1. wurtzite GaN, (0001) film at +3% biaxial strain, uniform polarization reversal through the layered hexagonal structure: r2SCAN+rVV10 V/N_cation at the transition state 22.14 Å³, (c/a)_TS 1.459, theoretical band-gap energy (at the transition state) 1.99 eV